Calculated properties

* TaNb2MoCo8 (space group P3m1), at 5 GPa: DFT-HSE06 theoretical band gap E_g 0.00 eV
* zincblende SiGe, +2% uniaxial strain along [001]: OFR2 harmonic mean of the directional hole effective masses 0.158 m_0, strain energy per atom 2.858 meV/atom, σ (uniaxial, tension positive) 2.325 GPa
* Y2CF2 (space group P-3m1): DFT-PBEsol volume 14.4 Å³/atom
* TiSnO4 (space group I-4m2): DFT-HSE06 theoretical E_g^dir 4.363 eV